Simulation summary

PbLuO2F (Pnma); r2SCAN+rVV10; heat of formation -2.9 eV atom⁻¹
Mn4Ni3Sb4 (P-43m); DFT-r2SCAN; heat of formation -0.3 eV atom⁻¹
ScIr3 (P4/mmm); DFT-r2SCAN; heat of formation -0.6 eV atom⁻¹
NaCaIrH6 (F-43m); DFT-r2SCAN; heat of formation -0.6 eV atom⁻¹
ZnMnO2 (Pna21); r2SCAN+U; heat of formation -1.8 eV atom⁻¹
dirubidium telluride (P-1); r2SCAN+rVV10; heat of formation -1.1 eV atom⁻¹
Ta3VC3 (R3m); DFT-r2SCAN; heat of formation -0.7 eV atom⁻¹
tetraiodomethane (I-42m); r2SCAN+D4; heat of formation 0.5 eV atom⁻¹
NiFe2VO6 (P21); DFT-r2SCAN; heat of formation -1.8 eV atom⁻¹
Be3ZrN3 (P-6m2); DFT-r2SCAN; heat of formation -1.3 eV atom⁻¹
CoMnF6 (R-3); DFT-HSE06; heat of formation -2.6 eV atom⁻¹
Cs2KRuF6 (Fm-3m); DFT-r2SCAN; heat of formation -2.7 eV atom⁻¹
K2CrS2 (Ibam); DFT-PBE; heat of formation -0.9 eV atom⁻¹
CoSi(PO4)2 (C2); DFT-r2SCAN; heat of formation -2.3 eV atom⁻¹
TiMnCoGe (P42/mmc); DFT-r2SCAN; heat of formation -0.3 eV atom⁻¹
NaIrO3 (Imma); DFT-r2SCAN; heat of formation -1.1 eV atom⁻¹
Pb2VTcO6 (P4/mbm); DFT-r2SCAN; heat of formation -1.8 eV atom⁻¹
TlFeS2 (C2/m); r2SCAN+rVV10; heat of formation -0.6 eV atom⁻¹
FeCrO3 (R3c); PBE+U; heat of formation -2.0 eV atom⁻¹
Rb3Au3P2 (R-3m); DFT-PBE; heat of formation -0.5 eV atom⁻¹
LiSr2Mn2Sb4 (P4mm); DFT-r2SCAN; heat of formation -0.7 eV atom⁻¹
SrFeF4 (I4/mcm); r2SCAN+U; heat of formation -3.3 eV atom⁻¹
Heusler Co2FeSn (Fm-3m); DFT-PBE; heat of formation 0.0 eV atom⁻¹
Sr3Al2P4 (C2/c); DFT-HSE06; heat of formation -1.1 eV atom⁻¹
Fe2BeB2 (P4/mbm); DFT-PBE; heat of formation -0.4 eV atom⁻¹
YMn2PdO6 (Immm); DFT-r2SCAN; heat of formation -2.2 eV atom⁻¹
potassium hexaiodotechnetate (Fm-3m); DFT-r2SCAN; heat of formation -0.9 eV atom⁻¹
Cs2SeF6 (Fm-3m), without spin polarization; DFT-r2SCAN; heat of formation -2.4 eV atom⁻¹
TiV6Ge6 (P6/mmm); DFT-r2SCAN; heat of formation -0.4 eV atom⁻¹
VCo3Be2 (P-3m1); DFT-PBEsol; heat of formation -0.3 eV atom⁻¹
CsCuF4 (I4/mcm); DFT-HSE06; heat of formation -2.0 eV atom⁻¹
PbCdSe2 (P3m1); r2SCAN+rVV10; heat of formation -0.6 eV atom⁻¹